compound	symmetry	case	method	cleaving energy [J/m2]
1T-SnSe2	P-3m1	sheet, 2 layers	PBE+D3(BJ)	0.37
diindium pentatelluride	#36	freestanding sheet, 2 monolayers	r²SCAN+D3(BJ)	0.31
ordered W0.5Mo0.5O3	#26	freestanding sheet, 2 monolayers	rVV10	0.47
WMo2S6	Cm	sheet, 4 layers	PET-OMAD-S+D3(BJ) (machine-learned potential)	0.93
ScGe2SbS5	#156	freestanding sheet, layer number N = 1	LDA	0.33
CuSr2O2I2	#139	freestanding sheet, 2 monolayers	PBE+D3(BJ)	0.33
nickel(II) telluride	#166	freestanding sheet, 2 monolayers	LDA	0.65
Y2GeI2	R-3m	sheet, 1 layer	MACE-MPA-0+D3(BJ) (machine-learned potential)	0.32